Calculated properties

Calculations on a (101) slab of Hf-Pd-Cu compound Hf2PdCu2 [No. 127] (t_film = 12.3 Å) with vdW-DF3-opt2 yield a density of states within about 0.2 eV of the Fermi energy of 0.833 states/eV per atom.

Calculations on a (10-11) slab of Pt-Ag compound Pt7Ag6 [No. 166] (t_film = 4.5 Å) with HISS yield a density of states within about 0.2 eV of the Fermi energy of 0.412 states/eV per atom.

With DFT (PBEsol), we obtain for a (11-20) slab of Ta-W-Mo-Al compound TaWMo4Al2 [No. 166] (t_film = 6.6 Å) a density of states within about 0.2 eV of the Fermi energy of 1.014 states/eV per atom.

With DFT (r2SCAN), we obtain for WC-type ZrSe a density of states within about 0.2 eV of the Fermi energy of 0.099 states/eV per atom.

With AM05, we obtain for the Hf2CN (110) surface [No. 129] (t_film = 4.6 Å) (remark: doubtful) a density of states within about 0.2 eV of the Fermi energy of 0.255 states/eV per atom.

Calculations on a (100) slab of Sr-Zn-Al compound Sr6Zn5Al [No. 65] (t_film = 8.1 Å) with DFT (r2SCAN) yield a density of states within about 0.2 eV of the Fermi energy of 0.893 states/eV per atom.

Calculations on GeSSe [No. 25] with rVV10 (remark: doubtful: it relaxed to a cell whose proportions differ from the given one's by over 8%) yield a density of states within about 0.2 eV of the Fermi energy of 0.147 states/eV per atom, a GH of 10.99 GPa, a Young's modulus E in the Hill approximation of 29.29 GPa and a Voigt-Reuss-Hill Poisson ratio ν_VRH of 0.332.

With DFT (PBEsol), we obtain for the (100) surface of Au8Ga3Sn2 [C2/m] (13.4 Å film) (remark: doubtful) a density of states within about 0.2 eV of the Fermi energy of 0.385 states/eV per atom.

Calculations on a film, in (110) orientation, of La-Pt compound LaPt (t ≈ 13 Å, outermost La atoms replaced with Sm) with DFT (r2SCAN) yield a density of states within about 0.2 eV of the Fermi energy of 0.903 states/eV per atom, a spin polarisation near the Fermi level of 41.16 % and a maximum site-projected spin moment of 5.599 μ_B.

Calculations on the Ta-Fe-Pt compound TaFePt2 [No. 139] with DFT (PBEsol) yield a density of states within about 0.2 eV of the Fermi energy of 0.620 states/eV per atom, a ⟨vF⟩ of 3.562 10⁵ m/s, a spin polarisation near the Fermi level of -48.88 %, a GH of 131.3 GPa, a Young's modulus E in the Hill approximation of 337.9 GPa and a C11 of 356.1 GPa.

With r²SCAN+rVV10, we obtain for PbTe3 (lead telluride) [No. 129] a density of states within about 0.2 eV of the Fermi energy of 0.466 states/eV per atom.

Calculations on NiHfAs2 [P4/nmm] with r²SCAN+rVV10 yield a density of states within about 0.2 eV of the Fermi energy of 0.462 states/eV per atom.

With hybrid DFT (HSE06), we obtain for a (101) slab of Ti-Ru-Cu compound Ti5Ru4Cu [No. 83] (t_film = 11.1 Å) a density of states within about 0.2 eV of the Fermi energy of 0.511 states/eV per atom.

With hybrid DFT (HSE06), we obtain for a (100) slab of ZrTi3Ge2 (zirconium titanium germanide) [No. 107] (t_film = 7.4 Å) a density of states within about 0.2 eV of the Fermi energy of 0.878 states/eV per atom.

With r²SCAN+SOC, we obtain for a (11-20) slab of Ba-Rh-Cu compound BaRhCu2 [No. 160] (t_film = 4.3 Å) a density of states within about 0.2 eV of the Fermi energy of 0.568 states/eV per atom.

With mBEEF, we obtain for a (110) slab of Mg-Pd-Au compound Mg4Pd5Au [No. 123] (t_film = 9.1 Å) (remark: doubtful) a density of states within about 0.2 eV of the Fermi energy of 0.360 states/eV per atom.